With DFT (r2SCAN), we obtain for BaAlSi in Pnma, No. 62 a magnitude of e²qQ/h at the Al site of 4.31 MHz, a position of the highest-frequency peak in the aluminum NQR spectrum of 1.26 MHz, a V_zz(Si) of 2.74 ×10²¹ V/m² and a η_Q(Si) of 0.40.
Calculations on Mo2B3 in Cmcm, No. 63 with DFT (r2SCAN) yield a real part of the dielectric constant at a wavelength of 633 nm of -12 and an imaginary part of the dielectric function at 633 nm of 23.
With DFT (r2SCAN), we obtain for Ca3Co2Cu2P4 in P-3m1, No. 164 a maximum spin moment within an atomic sphere of 0.98 μB.
Calculations on Y3Mg3Rh2Cu in P-62m, No. 189 with DFT (r2SCAN) yield a CIELAB lightness L* of 82, an a* value of -1, a colour coordinate b* of 2 and a C* of 2.
Calculations on Y3Zn2Si4 in C2/m with DFT (r2SCAN) yield an elastic stiffness constant C44 of 77.4 GPa, an elastic stiffness constant C55 of 67.4 GPa, an elastic stiffness constant C66 of 74.8 GPa, an elastic stiffness constant C15 of -22.2 GPa, an elastic stiffness constant C25 of -11.6 GPa and an elastic stiffness constant C35 of -20.1 GPa.
Calculations on Sr2Au2Pb in Cmmm, No. 65 with DFT (r2SCAN) yield a real part of the dielectric constant at a wavelength of 633 nm of -1.6 and an imaginary part of the dielectric function at 633 nm of 10.
Calculations on Zr2Co3Pt in R-3m, No. 166 with DFT (r2SCAN) yield a N(E_F) including spin-orbit coupling of 0.74 per eV per atom and an E_coh with spin-orbit coupling of 5.50 eV per atom.
With r²SCAN+U, we obtain for Ca2CoO4 in P21/c, No. 14 an occupation n_3d per Co atom of 6.7, a centroid of the occupied Co 3d PDOS (E_VBM = 0) of -5.02 eV, an occupation n_2p per O atom of 5.2 and a centroid of the occupied O 2p PDOS (E_VBM = 0) of -1.99 eV.